{"formula": "AlIn3Sb4", "sg": "P-43m", "xc": "LDA", "enthalpy of mixing ΔH_mix from the F-43m end members AlSb and InSb [meV/atom]": 4.782}